Calculated properties

Crystal & Space group & System & Functional & Remark & A_iso(²⁹Si) [MHz] & Anisotropic ²⁹Si hyperfine constant b (A∥ = a + 2b) [MHz] \\
\hline
4H-SiC & P63mc & B on Si's site next to interstitial C, 4H polytype, charge 0, spin 1/2, on the hexagonal site of Si, about Cs symmetry, nucleus: Si with 4 C at 1.87 to 1.94 Å, 2.94 Å from the atom with the most spin, mean of 2 alike & PBEsol on HSE06 geometries & the isotropic part lacks core polarization & -82.7 & -5.27 \\
diamond cubic Si & Fd-3m, no. 227 & Zn at a substitutional site (Zn_Si), charge 0, spin 1, about C3v symmetry, nucleus: Si with 3 Si at 2.33 to 2.35 Å and 1 Zn at 2.45 Å, 2.45 Å from the atom with the most spin, mean of 3 alike & r2SCAN on HSE06 geometries & the ground state is unsure; sensitive to the k-mesh; the isotropic part lacks core polarization & -38.7 & -12.6 \\
beta-Si3N4 & P63/m & vacancy of Si, charge -1, spin 1/2, about C1 symmetry, nucleus: Si with 4 N at 1.69 to 1.74 Å, 1.69 Å from the atom with the most spin & PBEsol on HSE06 geometries & the isotropic part lacks core polarization & 17.4 & -2.12 \\
alpha-quartz SiO2 & P3_221, no. 154 & Si-site Ag (Ag_Si), charge 0, spin 1/2, about C2 symmetry, nucleus: Si with 4 O at 1.61 to 1.62 Å, 4.13 Å from the atom with the most spin, mean of 2 alike & r2SCAN on HSE06 geometries & HSE06, which gave the structure, may spread the hole too far; the isotropic part lacks core polarization & -0.69 & -0.34 \\